DFT results

1. HfNbTi2Si4 (space group Pmmm), +0.8% equibiaxial strain in (100): PET-OMat-S (machine-learned potential) energy relative to the unstrained cell 1.189 meV/atom, mean in-plane stress, positive in tension 1.504 GPa
2. L12 MnNi3 (space group Pm-3m), -2.25% biaxial strain in the (001) plane: MEAM (force field) energy relative to the unstrained cell 8.109 meV/atom, mean in-plane stress, positive in tension -5.321 GPa
3. InPS4 (space group I-4), -2% biaxial strain in the (001) plane: PBE energy relative to the unstrained cell 1.293 meV/atom, mean in-plane stress, positive in tension -0.360 GPa
4. Ga4P3As (space group Amm2), under uniaxial strain of +0.75% in the [100] direction: PBEsol energy relative to the unstrained cell 0.472 meV/atom, uniaxial stress, positive in tension 0.969 GPa
5. aluminium chloride (AlCl3) (space group C2/m), under uniaxial strain of +1% in the [010] direction: PET-OMAD-S+D3(BJ) (machine-learned potential) energy relative to the unstrained cell 0.440 meV/atom, uniaxial stress, positive in tension 0.673 GPa
6. rock salt tin monophosphide (space group Fm-3m), under uniaxial strain of -3% in the [001] direction: MACE-MPA-0 (machine-learned potential) energy relative to the unstrained cell 11.97 meV/atom, uniaxial stress, positive in tension -6.304 GPa
7. Zn2SeTe (space group R3m), -2% uniaxial strain along [0001]: Stillinger-Weber (force field) energy relative to the unstrained cell 3.018 meV/atom, uniaxial stress, positive in tension -1.881 GPa
8. rutile titania, +3.6% equibiaxial strain in (001): r2SCAN energy relative to the unstrained cell 27.91 meV/atom, mean in-plane stress, positive in tension 11.83 GPa
9. Hf2ZrC2N (space group P3m1), +2.4% equibiaxial strain in (0001), other strain components zero: PET-OMat-S (machine-learned potential) energy relative to the unstrained cell 24.66 meV/atom, mean in-plane stress, positive in tension 12.56 GPa
10. BaSrZr2O6 (space group Amm2), +1.2% equibiaxial strain in (001): rigid-ion Morse (force field) (remark: doubtful) energy relative to the unstrained cell 4.295 meV/atom, mean in-plane stress, positive in tension 3.855 GPa
11. trirutile zinc tantalate, under uniaxial strain of -0.8% in the [110] direction: PBE energy relative to the unstrained cell 0.802 meV/atom, uniaxial stress, positive in tension -2.451 GPa
12. perovskite calcium titanium oxide (space group Pnma), under uniaxial strain of -0.5% in the [001] direction: rigid-ion Morse (force field) energy relative to the unstrained cell 0.232 meV/atom, uniaxial stress, positive in tension -1.292 GPa
13. ScGe2SbTe5 (space group P3m1), -1% equibiaxial strain in (0001): LDA energy relative to the unstrained cell 1.601 meV/atom, mean in-plane stress, positive in tension -0.922 GPa
14. demicheleite-(Cl) (bismuth sulfide chloride), +1.5% equibiaxial strain in (001): LDA energy relative to the unstrained cell 1.851 meV/atom, mean in-plane stress, positive in tension 0.816 GPa
15. GeSi5 (space group P3m1), +2.25% biaxial strain in the (0001) plane: Tersoff (force field) energy relative to the unstrained cell 13.07 meV/atom, mean in-plane stress, positive in tension 4.421 GPa
16. marcasite-type iron diselenide (space group Pnnm), under uniaxial strain of +2.4% in the [010] direction: PBE (remark: doubtful) energy relative to the unstrained cell 7.712 meV/atom, uniaxial stress, positive in tension 6.088 GPa